compound  case  functional  remark  result
a-InGaZnO (In:Ga:Zn = 2:3:1)  In atom (with a share of the trapped electrons; neighbours O at 2.12, 2.19, 2.32 and 2.59 Å; nearest metal Ga at 2.76 Å; 2.91 Å from the defect) at interstitial H (charge -1; as a hydroxyl; nearest metals In at 2.6 Å, In at 2.7 Å, In at 2.7 Å, In at 2.8 Å and In at 2.9 Å)  r2SCAN ΔSCF  not checked against measurements; a learned potential made the glass; it may ionize in a larger cell; metals trap two of the electrons, and in HSE06 such forms are almost never as stable as charge +1; includes a lasting rearrangement of the glass; without the cell's charged background, about 0.2 eV higher per unit of positive charge  core-level In 3d binding-energy shift (relative to its element's mean in the defect-free film) -0.62 eV
amorphous In-Ga oxide (In:Ga = 2:1)  In atom (neighbours O at 2.08, 2.14, 2.17, 2.17, 2.24 and 2.29 Å; nearest metal Ga at 3.23 Å; 2.13 Å from the defect) at an O vacancy (charge +2; the missing O was bonded to 3 In; nearest metals In at 1.8 Å, In at 2.1 Å, In at 2.5 Å, In at 3.3 Å and Ga at 3.3 Å)  HSE06 ΔSCF on r2SCAN geometries  not checked against measurements; a learned potential made the glass; includes a lasting rearrangement of the glass; without the cell's charged background, about 0.2 eV higher per unit of positive charge  core-level In 3d binding-energy shift (relative to its element's mean in the defect-free film) -0.48 eV
a-InZnO (In:Zn = 2:1)  In atom (neighbours O at 2.12, 2.16, 2.16 and 2.20 Å; H at 1.82 Å; nearest metal In at 3.24 Å; 1.82 Å from the defect) at an O vacancy holding two H (charge 0; as two H on metals; the missing O was bonded to 4 In; nearest metals In at 1.7 Å, In at 2.4 Å, In at 2.4 Å, In at 2.8 Å and Zn at 3.7 Å)  HSE06 ΔSCF on r2SCAN geometries  not checked against measurements; a learned potential made the glass; includes a lasting rearrangement of the glass  core-level In 3d binding-energy shift (relative to its element's mean in the defect-free film) 0.09 eV
a-InGaZnO (In:Ga:Zn = 4:1:1)  nearest metal to an H on metal at interstitial H (charge -1)  HSE06 ΔSCF on r2SCAN geometries  not checked against measurements; a learned potential made the glass; without the cell's charged background, about 0.2 eV higher per unit of positive charge; some sites aren't minima in HSE06; some sites include a lasting rearrangement of the glass; most sites probably have a lower form  core-level In 3d binding-energy shift (relative to its element's mean in the defect-free film, mean over 15 sites where that is In) -0.10 eV; core-level In 3d binding-energy shift (relative to its element's mean in the defect-free film, lowest of 15 sites where that is In) -0.45 eV; core-level In 3d binding-energy shift (relative to its element's mean in the defect-free film, highest of 15 sites where that is In) 0.21 eV; core-level In 3d binding-energy shift (relative to its element's mean in the defect-free film, mean over the 9 sites where it's bonded to 4 O and 1 H) -0.07 eV
a-InGaO (In:Ga = 3:1)  In atom (neighbours O at 2.04, 2.15, 2.17, 2.21 and 2.27 Å; nearest metal Ga at 2.97 Å; 2.4 Å from the defect) at an O vacancy (charge +2; the missing O was bonded to 2 In and 1 Ga; nearest metals In at 2.3 Å, Ga at 2.3 Å, In at 2.4 Å, Ga at 3.2 Å and In at 3.4 Å)  r2SCAN ΔSCF  not checked against measurements; a learned potential made the glass; includes a lasting rearrangement of the glass; without the cell's charged background, about 0.2 eV higher per unit of positive charge  core-level In 3d binding-energy shift (relative to its element's mean in the defect-free film) 0.64 eV
amorphous In-Ga-Zn oxide (In:Ga:Zn = 4:2:3)  In atom (with a share of the trapped electrons; neighbours O at 2.13, 2.18, 2.36, 2.38 and 2.58 Å; nearest metal In at 2.84 Å; 1.78 Å from the defect) at an O vacancy holding one H (charge -1; as H on metal; the missing O was bonded to 2 In and 1 Ga; nearest metals In at 1.8 Å, In at 1.8 Å, Ga at 2.1 Å, In at 3.1 Å and Ga at 3.2 Å)  LAK ΔSCF on r2SCAN geometries  not checked against measurements; a learned potential made the glass; it may ionize in a larger cell; metals trap two of the electrons, and in HSE06 such forms are almost never as stable as charge +1; without the cell's charged background, about 0.2 eV higher per unit of positive charge  core-level In 3d binding-energy shift (relative to its element's mean in the defect-free film) -0.43 eV
amorphous Al2O3 on amorphous In3GaZn2O8  In atom (bonded to 4 O at 2.06 to 2.22 Å and 1 N at 2.16 Å; bonded to the added N; 6.4 Å into the amorphous In3GaZn2O8 from the interface) at an O vacancy with added N (charge -1; 6.8 Å into the amorphous In3GaZn2O8 from the interface) in a stack  PBEsol ΔSCF on HSE06 geometries  atoms' shifts narrowly missed their lab check; one small model of the interface; includes a wider rearrangement of the stack  core-level In 3d binding-energy shift (relative to the same atom without the defect) -0.22 eV; initial-state part of the In 3d shift (relative to the same atom without the defect) -0.11 eV; final-state (screening) part of the In 3d shift (relative to the same atom without the defect) -0.11 eV
a-InGaO (In:Ga = 1:1)  In atom (with a share of the trapped electrons; neighbours O at 2.07, 2.09, 2.18 and 2.40 Å; nearest metal In at 2.66 Å; 2.68 Å from the defect) at interstitial H (charge -1; as a hydroxyl; nearest metals Ga at 2.3 Å, Ga at 2.6 Å, In at 2.6 Å, Ga at 2.6 Å and In at 2.7 Å)  HSE06 ΔSCF on r2SCAN geometries  not checked against measurements; a learned potential made the glass; metals trap two of the electrons, and in HSE06 such forms are almost never as stable as charge +1; includes a lasting rearrangement of the glass; without the cell's charged background, about 0.2 eV higher per unit of positive charge  core-level In 3d binding-energy shift (relative to its element's mean in the defect-free film) -0.48 eV
amorphous HfO<sub>2</sub>/amorphous InGa<sub>3</sub>Zn<sub>2</sub>O<sub>8</sub> heterostructure  In atom (bonded to 5 O at 2.05 to 2.26 Å; 2.3 Å from the defect's centre; 1.3 Å into the amorphous InGa3Zn2O8 from the interface) at an O vacancy with added 2 F (charge 0; 0.3 Å into the amorphous HfO2 from the interface) in a stack  HSE06 ΔSCF  atoms' shifts narrowly missed their lab check; one small model of the interface  core-level In 3d binding-energy shift (relative to the mean line inside the amorphous InGa3Zn2O8 without the defect) -0.15 eV
amorphous In-Ga-Zn oxide (In:Ga:Zn = 1:3:6)  In atom (neighbours O at 2.05, 2.08, 2.16, 2.22 and 2.22 Å; nearest metal Zn at 2.97 Å; 2.37 Å from the defect) at an O vacancy (charge +2; the missing O was bonded to 1 In and 3 Zn; nearest metals Zn at 2.2 Å, Zn at 2.2 Å, Zn at 2.3 Å, In at 2.4 Å and Zn at 3.0 Å)  LAK ΔSCF on r2SCAN geometries  not checked against measurements; a learned potential made the glass; includes a lasting rearrangement of the glass; without the cell's charged background, about 0.2 eV higher per unit of positive charge  core-level In 3d binding-energy shift (relative to its element's mean in the defect-free film) 0.19 eV
amorphous InGaZnO<sub>4</sub> quenched at 270 K/ps  In atom (with a share of the trapped electrons; neighbours O at 2.14, 2.24, 2.25 and 2.29 Å; nearest metal Ga at 2.77 Å; 2.11 Å from the defect) at an O vacancy holding one H (charge -1; as H on metal; the missing O was bonded to 1 In, 1 Ga and 2 Zn; nearest metals Ga at 1.7 Å, Zn at 1.9 Å, In at 2.1 Å, Zn at 2.2 Å and Zn at 3.4 Å)  HSE06 ΔSCF on r2SCAN geometries  not checked against measurements; a learned potential made the glass; metals trap two of the electrons, and in HSE06 such forms are almost never as stable as charge +1; without the cell's charged background, about 0.2 eV higher per unit of positive charge  core-level In 3d binding-energy shift (relative to its element's mean in the defect-free film) -0.14 eV
a-InZnO (In:Zn = 1:3)  In atom (with a share of the trapped electrons; neighbours O at 2.09, 2.14, 2.15 and 2.23 Å; nearest metal Zn at 2.81 Å; 1.99 Å from the defect) at an O vacancy with one H 2.1 Å away (charge -1; as H on metal; the missing O was bonded to 2 In and 2 Zn; the metals nearest to the vacant site are Zn at 1.7 Å, In at 2.0 Å, Zn at 2.3 Å, In at 2.6 Å and Zn at 2.6 Å)  LAK ΔSCF on r2SCAN geometries  not checked against measurements; a learned potential made the glass; it may ionize in a larger cell; metals trap two of the electrons, and in HSE06 such forms are almost never as stable as charge +1; without the cell's charged background, about 0.2 eV higher per unit of positive charge  core-level In 3d binding-energy shift (relative to its element's mean in the defect-free film) -0.49 eV
amorphous HfO2 on amorphous In2O3  In atom (bonded to 5 O at 2.06 to 2.19 Å; 3.3 Å from the defect's centre; 1.3 Å into the amorphous In2O3 from the interface) at an O vacancy with 2 La in place of 2 Hf beside it (charge 0; 1.6 Å into the amorphous HfO2 from the interface) in a stack  HSE06 ΔSCF  atoms' shifts narrowly missed their lab check; one small model of the interface; includes a wider rearrangement of the stack  core-level In 3d binding-energy shift (relative to the mean line inside the amorphous In2O3 without the defect) 0.32 eV
a-InGaZnO (In:Ga:Zn = 10:1:1)  In atom (neighbours O at 2.02, 2.11, 2.12, 2.17 and 2.18 Å; nearest metal Zn at 2.92 Å), defect-free, quenched sample 5  r2SCAN ΔSCF  not checked against measurements; a learned potential made the glass  core-level In 3d binding-energy shift (relative to its element's mean in the defect-free film) -0.05 eV
amorphous In2O3  In atom (neighbours O at 2.06, 2.08, 2.09, 2.20 and 2.29 Å; nearest metal In at 3.00 Å; 2.47 Å from the defect) at an O vacancy (charge +2; the missing O was bonded to 4 In; nearest metals In at 2.5 Å, In at 2.5 Å, In at 2.5 Å, In at 2.7 Å and In at 3.5 Å)  LAK ΔSCF on r2SCAN geometries  not checked against measurements; a learned potential made the glass; without the cell's charged background, about 0.2 eV higher per unit of positive charge  core-level In 3d binding-energy shift (relative to its element's mean in the defect-free film) 0.04 eV
a-InGaZnO (In:Ga:Zn = 2:1:3)  In atom (with a share of the trapped electrons; neighbours O at 2.16, 2.18, 2.23 and 2.39 Å; nearest metal Zn at 2.67 Å; 2.56 Å from the defect) at an O vacancy holding one H (charge -1; as H on metal; the missing O was bonded to 3 In; nearest metals In at 2.1 Å, In at 2.6 Å, In at 2.6 Å, Ga at 2.6 Å and Ga at 3.1 Å)  r2SCAN ΔSCF  not checked against measurements; a learned potential made the glass; the structure isn't a minimum in HSE06; it may ionize in a larger cell; metals trap two of the electrons, and in HSE06 such forms are almost never as stable as charge +1; without the cell's charged background, about 0.2 eV higher per unit of positive charge  core-level In 3d binding-energy shift (relative to its element's mean in the defect-free film) -0.92 eV